Computed values

When NbNiPt (space group C2/c) (+3% equibiaxial strain in (001)) is calculated with HSEsol, the density of states N(E) averaged over approximately EF ± 0.2 eV is 0.505 states/eV per atom, the E(ε) − E(0) is 35.78 meV per atom and the mean biaxial stress (tension positive) is 12.72 GPa.